Simulation summary

SevenNet-l3i5 (machine-learned potential) gives tetragonal Ru<sub>2</sub>Co<sub>2</sub>CuAl<sub>5</sub> [P4/mmm, No. 123] an atomic volume of 12.8 Å3/atom. HSE06 predicts that Fe incorporated on the Mo sublattice in monoclinic W<sub>3</sub>MoS<sub>3</sub>Se<sub>5</sub> [Pm, No. 6] (1/4 substitution) has a calculated maximum bandgap in the neighbourhood of the Fermi energy of 0.617 eV, a calculated gap between the highest occupied and lowest unoccupied levels of 0.617 eV, a total magnetic moment per cell of 2 Bohr magnetons and a maximum spin magnetic moment on a single atom of 2.380 Bohr magnetons. r2SCAN gives monoclinic LaPdBi<sub>2</sub> [C2/m, No. 12] a N(E) within ~0.4 eV of E<sub>F</sub> of 0.546 states/eV per atom. LDA predicts that Br incorporated on the S sublattice (next to 3 Ti) in trigonal TiMoS<sub>2</sub>Se<sub>2</sub> [P3m1, No. 156] (1/8 substitution) has a N(E) within ~0.4 eV of E<sub>F</sub> of 0.336 states/eV per atom. PBEsol gives the hexagonal Ba<sub>2</sub>Au<sub>6</sub>Ge<sub>3</sub> (10-10) surface [P-62m, No. 189] (d<sub>slab</sub> = 20.5 Å) a work function Φ of 3.25 eV. LDA predicts that Zn incorporated on the Cd sublattice (4-fold site) in orthorhombic Cd<sub>2</sub>OS [Pnma, No. 62] (1/16 substitution) (remark: doubtful: it includes the strain energy of another functional's geometry) has a substitutional energy of -0.84 eV. r2SCAN gives the rhombohedral Ti<sub>2</sub>W<sub>3</sub> (0001) surface [R-3m, No. 166] (d<sub>slab</sub> = 9.1 Å) a N(E) within ~0.2 eV of E<sub>F</sub> of 1.256 states/eV per atom. HSE06 predicts that monoclinic MnAuO<sub>3</sub> [P2<sub>1</sub>/m, No. 11] (remark: not the ground state) has a calculated maximum bandgap in the neighbourhood of the Fermi energy of 2.008 eV, a calculated gap between the highest occupied and lowest unoccupied levels of 2.008 eV and a maximum spin magnetic moment on a single atom of 3.465 Bohr magnetons. PBEsol+DMFT gives the (0001) surface of Fe2Ni7 [P-31m] (6.0 Å film) a max. long-lived d moment (PM state) of 2.358 Bohr magnetons and a largest instantaneous d-shell moment m<sub>inst</sub> of 2.644 Bohr magnetons. HISS predicts that the (100) surface of Pt5Sn [C2/m] (8.3 Å film) (remark: doubtful: it includes the strain energy of another functional's geometry) has a surface energy per unit area of 1.89 J/m². LDA gives Hg incorporated on the Au sublattice (14-fold site) in orthorhombic Mg<sub>2</sub>Au<sub>3</sub>Ag<sub>3</sub> [Immm, No. 71] (1/12 substitution) a N(E) within ~0.4 eV of E<sub>F</sub> of 0.288 states/eV per atom. HSE06 predicts that triclinic Fe<sub>4</sub>AsP<sub>3</sub>Se<sub>4</sub> [P1, No. 1] has an atomic volume of 14.4 Å3/atom.